Calculated properties

In experiments on Si0.5Ge0.5 (alloy, amorphous), the optical gap is 1.45 eV (film, hydrogenated a-Si,Ge:H, about 50 at.% Ge, glow discharge, Tauc plot). GeSi (P6̄m2) was studied in HSE06, where its theoretical band-gap energy equals 0.90 eV.